First-principles data

r2SCAN on HSE06 geometries gives the point defect Mn_B in cubic BN (F-43m) (charge +1, spin 1/2, about D2d symmetry, nucleus: B with 4 N at 1.55 to 1.57 Å, 4.44 Å from the atom with the most spin, mean of 4 alike) a CQ(¹¹B) of -0.17 MHz and a ∫(ρ↑ − ρ↓) dV over the atom's Voronoi cell of 0.000 electrons.